First-principles data

HSE06 hybrid DFT predicts that ordered Ba0.5Sr0.5RuO3 (Imm2) ((001) in-plane biaxial strain of +2%, no out-of-plane cell relaxation) has a total magnetic moment per atom of 0.40 μB per atom.

PBE0 gives ordered Hg0.5Zn0.5Se0.5Te0.5 (R3m) (-1% [0001] uniaxial strain) a computed VBM–CBM gap of 1.12 eV.

GFN1-xTB (tight binding) gives WSSe (P-6m2) (P-6m2 chemical order, 5% hetero-pairs) an E − E(P3m1 ordering) of 5.196 meV atom⁻¹.

DFT-LDA predicts that ordered ZnSe0.4Te0.6 (I-4m2) has a directionally averaged hole effective mass (harmonic mean) of 0.184 m_e.